Q: What does G0W0 from r²SCAN give for Ga3BN4 in Cm (start: r²SCAN, carriers: electrons)?
A: The G₀W₀ conduction-band effective mass in the light-mass direction is 0.28 m0, the G₀W₀ conduction-band effective mass in the heavy-mass direction is 0.33 m0, the assured electron density-of-states effective mass (G0W0) is 0.29 m0, the G0W0 Fermi surface complexity factor for electrons is 1 and the assured n-type complexity factor calculated with G0W0 is 1.